DFT results

| Formula | Symmetry | System | Functional | Remark | Result |
|---|---|---|---|---|---|
| trigonal TiPt$_{4}$S$_{3}$Se$_{7}$ | #156 | $\mathrm{As_{S}}$ center (site 1 of 3), substitution level 1/9 | HSE06+D3(BJ) | - | substitution energy 0.4 eV |
| Ni3InSnSe2 | R-3m | neutral Se interstitial, 28-atom cell, from the pure elements | optB88-vdW | doubtful: it includes the strain energy of another functional's geometry | formation enthalpy 3.4 eV |
| hexagonal ZrCu$_{2}$Ga | #194 | (10$\bar{1}$0) surface, d$_{slab}$ = 10.8 Å | SG4 | - | work function φ 3.5 eV |
| Ta3In | - | (110) film, about 7 Å thick, with Pb for the outermost In | hybrid DFT (HSE06) | - | calculated band-gap energy 0.0 eV |
| tetragonal Ir$_{3}$Rh | #139 | (100) surface, d$_{slab}$ = 3.8 Å | hybrid DFT (HSE06) | doubtful: it includes the strain energy of another functional's geometry | surface energy σ 3.1 J/m2 |
| triclinic Cu$_{2}$WO$_{4}$ | #2 | $\mathrm{Be_{Cu}}$ center (site 1 of 5), substitution level 1/8 | DFT (r2SCAN) | doubtful: the result may have an error that comes from the set-up or the analysis | largest atomic spin magnetic moment 0.361 Bohr magnetons |
| cubic TaRh$_{7}$ | #225 | $\mathrm{Ta_{Rh}}^{×}$ center (next to 12 Rh), 32 atoms per supercell | r2SCAN+D3(BJ)-ATM | - | density of states N(E) averaged over approximately E$_{F}$ ± 0.4 eV 0.965 states/eV per atom |
| Hf4MnFe3 | P4/mmm | (110) surface, 6.6 Å film | PBEsol+DMFT | - | highest long-lived on-site d-electron moment in the paramagnetic (PM) phase 2.620 Bohr magnetons; max. instantaneous d moment 3.002 Bohr magnetons |
| wolframite InTaO$_{4}$ | - | $\mathrm{Au_{In}}$ center, substitution level 1/4 | DFT (PBEsol) | - | calculated maximum gap around the Fermi energy 1.764 eV; calculated highest occupied to lowest unoccupied eigenvalue gap 0.000 eV |
| La2FePdO6 | R-3 | - | hybrid DFT (HSE06) | not the ground state | density of states N(E) averaged over approximately E$_{F}$ ± 0.4 eV 0.175 states/eV per atom; spin polarization near E$_{F}$ -100 %; largest atomic spin magnetic moment 3.976 Bohr magnetons |
| monoclinic Ga$_{2}$AlN$_{3}$ | #6 | $\mathrm{v_{N}}^{×}$ center (site 4 of 6), 48 atoms per supercell | DFT (PBEsol) | doubtful: the moment doesn't fit the electron count, so bands are partly filled on this k-mesh | net spin magnetic moment per cell 0.703 Bohr magnetons; largest atomic spin magnetic moment 0.059 Bohr magnetons |
| monoclinic PdPt$_{3}$Ni$_{6}$ | #6 | - | HISS | doubtful: it includes the strain energy of another functional's geometry | ΔH$_{mix}$ relative to Pt$_{2}$Ni$_{3}$ (Pm) and Pd$_{2}$Ni$_{3}$ (Pm) -4.169 meV/atom |